Computed values

m-hafnium oxide, S_O–Cu_i pair, charge 0, spin 1/2, on the O site with 3 Hf at a mean 2.08 Å, about C1 symmetry, nucleus: Hf with 7 O at 2.03 to 2.29 Å, 4.4 Å from the atom with the most spin
functional: DD-PBE0 on HSE06 geometries
remark: this charge is never the stable one
net spin on the atom (in its Voronoi cell): 0.018 electrons